Computed values

PBEsol gives Hf3Zr2C4N [R3m] (on the lattice of Hf3V2C4N) an avg. NN distance rNN of 2.192 Å and a ⟨d⟩ from the Zr site to its 6 NNs of 2.216 Å.